crystal, symmetry, method, result
Sr4AuGa, "P4/mmm, tetragonal", r²SCAN+rVV10, NN Sr–Au separation 3.28 angstrom; NN Sr–Ga separation 3.32 angstrom
Sr5Pd2Bi5, "C2/m, monoclinic", r²SCAN+rVV10, NN Pd–Bi separation 2.78 angstrom; shortest Bi–Bi bond length 3.31 angstrom; NN Sr–Bi separation 3.33 angstrom; NN Sr–Pd separation 3.35 angstrom